Ca$_{3}$Al$_{2}$Sn$_{4}$ (C2/m)
functional: r²SCAN
single-crystal elastic constant C44: 17.3 GPa
single-crystal elastic constant C55: 24.9 GPa
single-crystal elastic constant C66: 28.6 GPa
single-crystal elastic constant C15: 3.6 GPa
single-crystal elastic constant C25: -8.1 GPa
single-crystal elastic constant C35: -3.2 GPa

La6AsP3S2 (C2/m)
functional: r2SCAN+rVV10
single-crystal elastic constant C11: 177 GPa
single-crystal elastic constant C12: 29.4 GPa
single-crystal elastic constant C13: 34.1 GPa
single-crystal elastic constant C22: 140 GPa
single-crystal elastic constant C23: 71.4 GPa
single-crystal elastic constant C33: 133 GPa

La$_{2}$YSc (Pmmm)
functional: r²SCAN
single-crystal elastic constant C44: 35.1 GPa
single-crystal elastic constant C55: 27.4 GPa
single-crystal elastic constant C66: 31.8 GPa

Ca$_{2}$N$_{2}$F (C2/c)
functional: r²SCAN
single-crystal elastic constant C44: 41.5 GPa
single-crystal elastic constant C55: 42.9 GPa
single-crystal elastic constant C66: 37.7 GPa
single-crystal elastic constant C15: 3.6 GPa
single-crystal elastic constant C25: -0.1 GPa
single-crystal elastic constant C35: 6.0 GPa

Au$_{5}$Al$_{2}$Bi (Immm)
functional: r²SCAN
remark: elastically unstable
single-crystal elastic constant C44: -32.1 GPa
single-crystal elastic constant C55: 9.5 GPa
single-crystal elastic constant C66: 17.6 GPa

Y$_{2}$PdN$_{2}$ (I4/mmm)
functional: r²SCAN
single-crystal elastic constant C11: 298 GPa
single-crystal elastic constant C12: 79.1 GPa
single-crystal elastic constant C13: 70.9 GPa
single-crystal elastic constant C33: 328 GPa
single-crystal elastic constant C44: 54.4 GPa
single-crystal elastic constant C66: 111 GPa

ScMnGe$_{2}$ (Pbam)
functional: r²SCAN
single-crystal elastic constant C44: 68.8 GPa
single-crystal elastic constant C55: 78.0 GPa
single-crystal elastic constant C66: 68.2 GPa

AlNSBr3 (P21/c)
functional: r2SCAN+rVV10
single-crystal elastic constant C46: -0.9 GPa